Task: estimate the AM05 result for trigonal Zr₆N₆TeS₂ (P3̄1m, #162).
Answer: formation energy -1.78 eV/atom

Q: What does DFT-LDA give for NaCuSe (P63/mmc)?
A: The bulk modulus is 50 GPa.

Task: estimate the DFT (PBEsol) result for tetragonal ScPt₆Ga (P4/mmm, #123).
Answer: lowest optical phonon at the zone centre (negative if imaginary) 80.37 cm⁻¹

Task: estimate the HSE06 hybrid DFT result for tetragonal Ca₄SnTe₅ (I4/mmm, #139) (1.5 GPa).
Answer: theoretical smallest direct gap 0.918 eV